First-principles data

HSE06 gives substitutional Pt in diamond (C) (charge -2, spin 1, about C3v symmetry, nucleus: C with 4 C at 1.54 to 1.56 Å, 2.98 Å from the atom with the most spin, mean of 3 alike) (remark: the ground state is unsure) a ¹³C isotropic hyperfine parameter a_iso of 6.10 MHz, a b(¹³C) (where A∥ = a + 2b) of -0.48 MHz, a local spin population from Voronoi analysis of 0.017 electrons, a spin-up minus spin-down s occupation in the atom's PAW sphere of 0.002 electrons and a spin-up minus spin-down p occupation in the atom's PAW sphere of 0.008 electrons.